crystal & symmetry & theory & result \\
\hline
CsSr₂BiO₅ & No. 71 & mBJ & median energy of the optical transitions 9.087 eV \\
Mg₄Zr₅ & No. 139 & DFT-PBEsol & elastic constant C33 92.19 GPa; elastic constant C44 49.03 GPa; Poisson's ratio (Hill average) 0.299; longitudinal speed of sound in a polycrystal 4.882 km/s; transverse speed of sound in a polycrystal 2.613 km/s; elastic Debye temperature 311.6 K \\